DFT results

MgO(100), initially bare, with O swapped for 2 F at 2.8 nm⁻², recoil ejection of MgF from the surface, kick along the outward normal to the group MgF as a whole with ligands that it shared with its neighbours, which has 3 Mg-F and 1 F-Mg bonds to the surface and whose Mg is outermost, 1.41 nm² cell at 0 K, one trajectory after a recoil of 15.66 eV by r2SCAN molecular dynamics -> force pulling the MgF back (at 6.51 fs) 2.80 eV/Å, force pulling the MgF back (at 13.23 fs) 4.05 eV/Å, force pulling the MgF back (at 20.01 fs) 4.18 eV/Å, force pulling the MgF back (at 26.69 fs) 3.77 eV/Å, force pulling the MgF back (at 35.38 fs) 3.34 eV/Å, force pulling the MgF back (at 44.93 fs) 2.97 eV/Å